{"formula": "zincblende gallium phosphide", "case": "nitrogen atom occupying a phosphorus lattice site next to a gallium vacancy defect, q = -1, S = 1, approx. C3v", "xc": "DD-PBE0 on HSE06 geometries", "net spin on all the Ga atoms [electrons]": 0.19, "net spin on all the N atoms [electrons]": 0.01, "net spin on all the P atoms [electrons]": 1.80}
{"formula": "wurtzite GaN", "sg": "P63mc", "case": "Li on Ga's site next to S on N's site, charge +1, spin 1, about Cs symmetry", "xc": "HSE06", "net spin on all the Ga atoms [electrons]": -0.02, "net spin on all the Li atoms [electrons]": 0.07, "net spin on all the N atoms [electrons]": 1.88, "net spin on all the S atoms [electrons]": 0.08}
{"formula": "diamond-cubic germanium", "sg": "#227", "case": "gallium–vacancy pair, expt. lattice, Q = -2, spin state S = 1/2, point symmetry ≈ Cs", "xc": "HSE06", "remark": "probably depends on the cell's size; sensitive to the k-mesh", "net spin on all the Ga atoms [electrons]": 0.00, "net spin on all the Ge atoms [electrons]": 1.00}